First-principles data

According to HISS, TiCu2Al (Fm-3m) (+1% biaxial strain in the (110) plane) has a lowest optical-branch frequency at the BZ center (negative for an imaginary mode) of 141.5 cm-1.
According to HSEsol, YTaAs (I4/mmm) has a lowest optical-branch frequency at the BZ center (negative for an imaginary mode) of 125.0 cm-1.
According to PET-OMAD-S (machine-learned potential), InAgSe2 (R-3m) (-1.5% uniaxial strain parallel to [1-100]) has a lowest optical-branch frequency at the BZ center (negative for an imaginary mode) of 63.35 cm-1.
At the MACE-MPA-0 (machine-learned potential) level, Cu9Au2Ga (P-3m1) shows a lowest optical-branch frequency at the BZ center (negative for an imaginary mode) of 62.86 cm-1.
At the PBEsol level, SrCd2P2 (P-3m1) (on the lattice of CaCd2P2) shows a lowest optical-branch frequency at the BZ center (negative for an imaginary mode) of 79.50 cm-1.
According to r2SCAN+D3(BJ), Sb2SSeTe (P2_1/m) ((010) biaxial strain, ε = +3%) has a lowest optical-branch frequency at the BZ center (negative for an imaginary mode) of 31.36 cm-1.
According to r2SCAN, Na3LiH4Te4 (P1) (remark: doubtful) has a lowest optical-branch frequency at the BZ center (negative for an imaginary mode) of 29.17 cm-1, an average high-frequency dielectric constant of 3.211 and a directionally averaged long-wavelength refractive index of 1.792.
At the LDA level, PtZrSi2 (R-3m) shows a lowest optical-branch frequency at the BZ center (negative for an imaginary mode) of 135.0 cm-1.
At the r2SCAN level, ordered Sr0.25Ca0.75S (P4/mmm) (-0.75% uniaxial strain parallel to [110]) shows a lowest optical-branch frequency at the BZ center (negative for an imaginary mode) of 75.31 cm-1, an average high-frequency dielectric constant of 4.513 and a directionally averaged long-wavelength refractive index of 2.124.
At the r2SCAN level, Y3AsBi2 (P-3m1) shows a lowest optical-branch frequency at the BZ center (negative for an imaginary mode) of 71.28 cm-1.
According to PBEsol, Li2MgZnN2 (R3m) (+3% shear strain between [11-20] and [1-100]) has a lowest optical-branch frequency at the BZ center (negative for an imaginary mode) of 195.4 cm-1, an average high-frequency dielectric constant of 5.948 and a directionally averaged long-wavelength refractive index of 2.439.
According to r2SCAN, CuNiSr2Sb2 (P-6m2) has a lowest optical-branch frequency at the BZ center (negative for an imaginary mode) of 62.58 cm-1.